Computed values

[HSE06 hybrid DFT] Au₂PdNi₃Ta₂ in No. 72, Ibam ordering, 25% unlike pairs (remark: doubtful: it includes the strain energy of another functional's geometry): relative energy E_rel (reference: C222 ordering) = -31.11 meV atom⁻¹